DFT results

Q: What does PBE give for a neutral lithium interstitial in ordered Hf0.5Zr0.5O2 in Pc, #7 (relative to the pure elements, supercell of 24 atoms)?
A: The ΔEf is 1.11 eV.

Q: What does LDA give for a neutral Cu-on-Mo antisite (next to 8 Al and 2 Cu) in Mo2CuNiAl8 in P4/mmm (24-atom cell)?
A: The density of states N(E) averaged over approximately EF ± 0.4 eV is 0.346 states/eV per atom.